{"compound": "zinc-blende MgSe", "space_group": "F-43m", "method": "AM05", "remark": "doubtful: it includes the strain energy of another functional's geometry", "total energy with respect to the NiAs structure type [meV/atom]": 23.18}